1. Cs2Cd6As5 (space group I4/mmm): r2SCAN theoretical Eg 0.00 eV
2. Na2GaAlSi2O8 (space group P-4, no. 81): r2SCAN volume 13.4 A^3/atom